DFT results

According to harmonic transition-state theory on RPBE//rev-vdW-DF2, the reaction cyclo[C(CHCH)CHCHCHCH]* + O* → cyclo[C(CHC)CHCHCHCH]* + OH* on Ni(111) has a common logarithm of the rate constant of the forward reaction in s⁻¹ per site, at 200 °C and unit coverages of -0.3, a common logarithm of the rate constant of the forward reaction in s⁻¹ per site, at 300 °C and unit coverages of 2.0, a common logarithm of the rate constant of the forward reaction in s⁻¹ per site, at 400 °C and unit coverages of 3.7 and a 300 °C reverse rate constant per site at unit coverages, log10(k/s⁻¹) of 3.6.
At the harmonic transition-state theory on rev-vdW-DF2 level, the reaction Mo(CH2CHCH2)Cp(CO)2* + H* → MoCp(CO)2* + CH3CHCH2* on Mo(111) (remark: this method missed its lab check on barriers; the path may rise further; only an estimate, as no saddle converged) shows a common logarithm of the rate constant of the forward reaction in s⁻¹ per site, at 200 °C and unit coverages of 4.2, a common logarithm of the rate constant of the forward reaction in s⁻¹ per site, at 300 °C and unit coverages of 5.9, a common logarithm of the rate constant of the forward reaction in s⁻¹ per site, at 400 °C and unit coverages of 7.1 and a 300 °C reverse rate constant per site at unit coverages, log10(k/s⁻¹) of -5.5.